{"compound": "corundum (alumina)", "system": "Ca_Al–C_Al complex, charge +1, spin 1/2, about C1 symmetry, nucleus: Al with 6 O at 1.80 to 2.00 Å, 1.8 Å from the atom with the most spin", "method": "DD-PBE0 on HSE06 geometries", "remark": "a lower, rearranged state exists; the isotropic part lacks core polarization", "isotropic hyperfine parameter a for ²⁷Al [MHz]": -19.9, "axial part b of the aluminum-27 hyperfine interaction (A∥ = A_iso + 2b) [MHz]": 1.43}
{"compound": "aluminum nitride", "system": "S_N–Ca_Al complex, charge +1, spin 1/2, about Cs symmetry, nucleus: Al with 4 N at 1.87 to 1.90 Å, 4.51 Å from the atom with the most spin, mean of 2 alike", "method": "r²SCAN on HSE06 geometries", "remark": "the isotropic part lacks core polarization", "isotropic hyperfine parameter a for ²⁷Al [MHz]": 1.52, "axial part b of the aluminum-27 hyperfine interaction (A∥ = A_iso + 2b) [MHz]": 1.79}